Calculated properties

twofold-coordinated O with a dangling bond (bonded to two Hf) near the a-HfO₂/monolayer-MoS₂ interface, 1.2 Å deep in a-HfO₂, measured from interface 1
functional: TASK
remark: one site in one model; shallow levels aren't counted
stable charge state across the band gap of monolayer MoS₂: -1 e